Calculated properties

Task: estimate the hybrid DFT (HSE06) result for double perovskite TiMgNd$_{2}$O$_{6}$ (remark: 4f levels left out).
Answer: calculated smallest direct band-gap energy E$_{g}$,dir 5.11 eV

Task: estimate the DFT (r2SCAN) result for the (112) surface of Fe3Ni3Pt2 (Pmmm).
Answer: r²SCAN adsorption energy of O -0.746 eV